Within LDA, NbGeSb (P4/nmm) is found to have a DOS near E_F (about ±0.2 eV) of 0.272 states/eV per atom. Within PBEsol+SOC, LaSi2 (I4/mmm) is found to have a DOS near E_F (about ±0.2 eV) of 0.490 states/eV per atom and an avg. Fermi velocity v_F of 6.433 10⁵ m/s.